Simulation summary

Sr6YAl(BO3)6 (R-3), electrons / HSE06 with spin–orbit coupling / Seebeck coefficient α for a doping density of 1e+18/cm³ at 900 K: -550 uV/K / Seebeck coefficient α for a doping density of 1e+19/cm³ at 900 K: -354 uV/K / Seebeck coefficient α for a doping density of 1e+20/cm³ at 900 K: -170 uV/K / Seebeck coefficient α for a doping density of 1e+21/cm³ at 900 K: -43 uV/K
Li2Cu2TeO6 (C2/m), at 300 K / DFT (r2SCAN) / phonon frequency below which 50% of the heat is carried for a grain size of 100 nm: 80 cm-1 / phonon frequency below which 90% of the heat is carried for a grain size of 100 nm: 223 cm-1
SrS3 (P-421m) / DFT (r2SCAN) / Frohlich parameter (hole): 4.5 / electron Fröhlich coupling constant: 2.3
Sr3ZnTa2O9 (P-3m1), holes / r2SCAN with spin–orbit coupling / Seebeck coefficient α for a doping density of 1e+18/cm³ at 600 K: 800 uV/K / Seebeck coefficient α for a doping density of 1e+19/cm³ at 600 K: 602 uV/K / Seebeck coefficient α for a doping density of 1e+20/cm³ at 600 K: 405 uV/K / Seebeck coefficient α for a doping density of 1e+21/cm³ at 600 K: 214 uV/K
thiospinel CuFeCr4S8 / r2SCAN+U (remark: without LO-TO splitting) / highest-frequency Γ mode without LO–TO splitting: 381 cm-1
cubic KClO4 / DFT (r2SCAN) (remark: has imaginary modes; without LO-TO splitting) / highest-frequency Γ mode without LO–TO splitting: 1105 cm-1
Al6Ge5 (R-3c) / HSE06 with spin–orbit coupling / intrinsic σ/τ at 600 K: 0.0066 ×10¹⁸ per Ω m s / intrinsic σ/τ at 900 K: 0.15 ×10¹⁸ per Ω m s
TmAgSe2 (P2_12_12_1) / DFT (r2SCAN) / highest longitudinal piezoelectric constant e: 0.08 C/m2 / maximum longitudinal piezoelectric strain constant: 1.5 pC/N / maximum shear piezoelectric coefficient d: 6.0 pC/N / magnitude of the piezoelectric charge constant under hydrostatic pressure: 0.0 pC/N / highest longitudinal piezoelectric coefficient g: 10.7 mV m/N / largest electromechanical coupling k_t²: 0.0 %